* SiBrCH3* dissociation into CH3* + SiBr* on the silicon-terminated (210) surface of HfSi (b < c < a setting): optB88-vdW//rev-vdW-DF2 (remark: the same calculation in rev-vdW-DF2 missed its lab check) activation barrier from the adsorbed reactant 1.35 eV
* near-interfacial As vacancy in the Al2O3/GaAs(001) heterostructure (Ga-terminated substrate), 1.7 Å into the GaAs from interface 1, the upper cation-terminated (001) face of GaAs against Al2O3, at a site bonded to 4 Ga: HISS (remark: one site in one model; the defect moves or rebonds away from this site; includes a wider rearrangement of the stack; not converged with the cell's size; the same calculation in HSE06 missed its lab check) effective correlation energy U (charge -1) 0.63 eV, effective correlation energy U (charge -2) -1.09 eV
* O vacancy in the vicinity of the a-SiO2/a-Hf0.5Zr0.5O2 interface, 5.4 Å into the amorphous SiO2 from interface 1, total charge 0, reaction: Si-Si + H2 → Si-H + H-Si: HISS + transition-state theory with a kT/h prefactor (remark: one path at one site in one model; the products have a lower arrangement; not checked against measurements) log10 of the zero-point-corrected reverse rate per second (at 125 °C) -9.5, log10 of the zero-point-corrected reverse rate per second (at 400 °C) -0.1
* N-terminated ε-TaN(10-11) slab with F in a subsurface interstitial position, the most weakly bound atom of an adsorbed layer of 4.8 F atoms/nm² (4 per cell), with the others left on the surface, most stable site up to 2.15 Å deep: rev-vdW-DF2 (remark: metastable, as a structure with a displaced host atom lies lower) vibrational frequency of F in the fixed host (lowest of three modes) 501 cm⁻¹, vibrational frequency of F in the fixed host (middle of three modes) 521 cm⁻¹, vibrational frequency of F in the fixed host (highest of three modes) 557 cm⁻¹